{"formula": "ordered Mg₀.₈Cd₀.₂Se", "sg": "P3m1, no. 156", "xc": "r2SCAN and r2SCAN+rVV10", "remark": "signs depend on the cell's orientation", "linear EO (Pockels) coefficient r33 [pm/V]": -0.28}
{"formula": "Bi₈Te₉", "sg": "R3̄m, no. 166", "xc": "r2SCAN + SOC", "remark": "The undoped crystal's own electrons and holes change the coefficient by 10 μV/K or more up to 10²⁰ per cm³ at 300 K, up to 10²⁰ at 600 K and up to 10²⁰ at 900 K, and the second set's often at heavier doping and lower temperature too. Those values, of which some even have their sign reversed, hang on the overlap, and on giving electrons and holes the same relaxation time. r2SCAN can close a real gap. HSE06 gives these bands no gap", "Seebeck coefficient S of the undoped material at 600 K [μV/K]": -6}